At the r²SCAN+U level, CaLaMnMoO6 (Pc) shows an RMS atomic displacement (O, a axis, 298 K) of 0.091 angstrom, a r.m.s. amplitude of vibration of oxygen parallel to the b axis at 298 K of 0.089 angstrom and a root-mean-square displacement of oxygen along the c axis at 298 K of 0.094 angstrom.
According to r2SCAN, Sm3BeCrS7 (P63) has a root-mean-square displacement of samarium along the c axis at 298 K of 0.091 angstrom, a square root of the mean-square displacement (MSD) of Sm along an axis normal to c at 298 K of 0.087 angstrom, a root-mean-square displacement of beryllium along the c axis at 298 K of 0.089 angstrom, a square root of the mean-square displacement (MSD) of Be along an axis normal to c at 298 K of 0.101 angstrom, a root-mean-square displacement of chromium along the c axis at 298 K of 0.075 angstrom and a square root of the mean-square displacement (MSD) of Cr along an axis normal to c at 298 K of 0.076 angstrom.
At the r²SCAN+rVV10 level, CsGaS2-mC16 (C2/c) shows an RMS atomic displacement (Cs, a axis, 298 K) of 0.175 angstrom, a r.m.s. amplitude of vibration of cesium parallel to the b axis at 298 K of 0.157 angstrom, a root-mean-square displacement of cesium along the c axis at 298 K of 0.176 angstrom, an RMS atomic displacement (Ga, a axis, 298 K) of 0.133 angstrom, a r.m.s. amplitude of vibration of gallium parallel to the b axis at 298 K of 0.143 angstrom and a root-mean-square displacement of gallium along the c axis at 298 K of 0.102 angstrom.
At the r2SCAN level, InAlF6 (R-3) shows a root-mean-square displacement of indium along the c axis at 298 K of 0.076 angstrom, a square root of the mean-square displacement (MSD) of In along an axis normal to c at 298 K of 0.081 angstrom, a root-mean-square displacement of aluminum along the c axis at 298 K of 0.075 angstrom, a square root of the mean-square displacement (MSD) of Al along an axis normal to c at 298 K of 0.080 angstrom, a root-mean-square displacement of fluorine along the c axis at 298 K of 0.110 angstrom and a square root of the mean-square displacement (MSD) of F along an axis normal to c at 298 K of 0.107 angstrom.